amorphous InGaZnO4, Ga atom (bonded to 5 O; 3.17 Å from the defect) at interstitial H (charge -1; as a hydroxyl; nearest metals In at 2.4 Å, Zn at 2.5 Å, Ga at 2.6 Å, Zn at 2.9 Å and In at 3.0 Å) by HSE06 on r²SCAN geometries (remark: such values missed their lab check; a learned potential made the glass; the structure isn't a minimum in HSE06; it may ionize in a larger cell; metals trap two of the electrons, and in HSE06 such forms are almost never as stable as charge +1) => quadrupole coupling C_Q of ⁷¹Ga -14.9 MHz